DFT results

Rb₂MnCl₆ (#225) by HSE06 hybrid DFT → theoretical band-gap energy 2.02 eV
Cs6SnCl8 (R-3) by HSE06 hybrid DFT → theoretical band-gap energy 4.73 eV
K2AuH (Cmcm) by HSE06 hybrid DFT → theoretical band-gap energy 0.61 eV
SrCaGa₄O₈ (#44) by HSE06 hybrid DFT → theoretical band-gap energy 4.76 eV
Sr₄UN₄ (#12) by HSE06 hybrid DFT → theoretical band-gap energy 0.00 eV
Ca₂CuAuP₂ (#187) by HSE06 hybrid DFT → theoretical band-gap energy 0.06 eV
C₁₃H₁₁N₃O₅ (#4) by HSE06 hybrid DFT → theoretical band-gap energy 3.27 eV
Sr2FeCrO6 (P1) by HSE06 hybrid DFT → theoretical band-gap energy 1.54 eV
La₇CoAu₂ (#15) by r2SCAN meta-GGA → theoretical band-gap energy 0.00 eV
Li₂Ac₃OsO₉ (#164) by HSE06 hybrid DFT → theoretical band-gap energy 0.31 eV
La₆AgSe₅ (#12) by r²SCAN+rVV10 → theoretical band-gap energy 0.00 eV
Au2Si (Fm-3m) by HSE06 hybrid DFT → theoretical band-gap energy 0.00 eV